First-principles data

At the PBEsol on HSE06 geometries level, the Y_Al–Sc_Al center in wurtzite aluminum nitride (charge -1, spin 1/2, about C1 symmetry, nucleus: Al with 4 N at 1.86 to 1.93 Å, 3.04 Å from the atom with the most spin) shows a quadrupole coupling eQVzz/h of ²⁷Al of -3.84 MHz and a net spin on the atom (in its Voronoi cell) of 0.097 electrons.
According to r²SCAN on HSE06 geometries, F on O's site next to Zr on Al's site in alpha-Al2O3 in R-3c (charge +1, spin 1/2, about C1 symmetry, nucleus: Al with 6 O at 1.83 to 1.98 Å, 3.56 Å from the atom with the most spin) has a quadrupole coupling eQVzz/h of ²⁷Al of -3.02 MHz and a net spin on the atom (in its Voronoi cell) of 0.003 electrons.